WZ AlAs / PET-OMAD-S (machine-learned potential) / minimum optical phonon frequency ω_min at the Γ point (imaginary modes negative): 63.18 cm^-1